Simulation summary

CoBiO3 (space group #221)
functional: LDA
magnetization M: 0.32 μ_B/atom

Ta2Co3NiSi4 (space group #21)
functional: PBEsol
magnetization M: 0.03 μ_B/atom

ZrCo2Ga Heusler alloy
functional: rMS-RPBEl
magnetization M: 0.25 μ_B/atom

Ni4P2O9 (space group #62)
functional: r2SCAN
magnetization M: 0.53 μ_B/atom

CdMn3Se2Te2 (space group #160), under 0.5 GPa pressure
functional: HSE06
remark: not the ground state
magnetization M: 1.88 μ_B/atom

CrSeBr (space group #12)
functional: r²SCAN+rVV10
magnetization M: 1.00 μ_B/atom

Cr2AgS4 (space group #227), magnetic configuration: parallel
functional: r2SCAN
magnetization M: 0.74 μ_B/atom

O (space group #136), under 4 GPa pressure
functional: LDA
magnetization M: 0.94 μ_B/atom

CoPtCu5 (space group #8), biaxial ε∥ = +2%, (001) plane
functional: LDA
magnetization M: 0.23 μ_B/atom

Ba2PdNiSb2 (space group #187), biaxial ε∥ = +2.4%, (0001) plane
functional: HISS
remark: doubtful: the cells may be in different spin or electronic states, so their differences needn't come from the stated change
magnetization M: 0.20 μ_B/atom

Pb2FeBiO6 (space group #225), lattice fixed to that of Ba2FeBiO6
functional: r2SCAN
magnetization M: 0.31 μ_B/atom

RbCrSe2 (space group #166), +−+− spin arrangement
functional: PBEsol+SOC
magnetization M: 0.00 μ_B/atom

MnCo5Ga6 (space group #71)
functional: r2SCAN
magnetization M: 0.56 μ_B/atom

CuAl2O4 (space group #227)
functional: MVS
magnetization M: 0.14 μ_B/atom

CrSCl (space group P3m1), at 6 GPa
functional: rev-vdW-DF2+SOC
magnetization M: 1.00 μ_B/atom

RuCo2NiAl2 (space group #156), under 7.5 GPa pressure
functional: r2SCAN
magnetization M: 0.41 μ_B/atom

MnRhPt6 (space group #139)
functional: v2-sregTM
magnetization M: 0.00 μ_B/atom

FeVP2O8F2 (space group #2)
functional: r2SCAN
magnetization M: 0.36 μ_B/atom

Hf2Mn3Fe (space group #166)
functional: optPBE-vdW
magnetization M: 0.53 μ_B/atom

CuCdF5 (space group #12)
functional: PBEsol
magnetization M: 0.15 μ_B/atom

CdGd3O (space group #166)
functional: r2SCAN
magnetization M: 0.00 μ_B/atom

CrAu3 (space group #221), ↑↑↓ spin order
functional: MS0
magnetization M: 0.37 μ_B/atom

Ba3FeSn2O9 (space group #164), under 5 GPa pressure
functional: LDA+U
magnetization M: 0.27 μ_B/atom

FeWO4Cl (space group #59), up-up-down-down magnetic structure
functional: LDA
magnetization M: 0.00 μ_B/atom